Ba2Mn2Co4Ni4Be3Si3As4 (#139)
functional: DFT (r2SCAN)
shear modulus G: 48 GPa
modulus of elasticity: 125 GPa

TiMn4Co8Si3 (#221), (210) surface
functional: DFT (r2SCAN)
surface energy per unit area: 2.6 J/m²

CoScVS4 (#8)
functional: r2SCAN+rVV10
calculated smallest direct gap: 0.80 eV

Ti2Mn3Al (#194), (11-23) surface, spin-paired calculation
functional: DFT-PBEsol
surface energy per unit area: 3.0 J/m²

Co5AlSi2 (Immm)
functional: DFT (r2SCAN)
K_0: 215 GPa

AgAuS (#11)
functional: r2SCAN+rVV10
K_0: 42 GPa

Co3MnSe4 (#31)
functional: r2SCAN+rVV10
cell volume per atom: 22 Å^3/atom

Cs5KAsI3 (C2/m)
functional: DFT (r2SCAN)
magnetization M: 0.0 Bohr magnetons per atom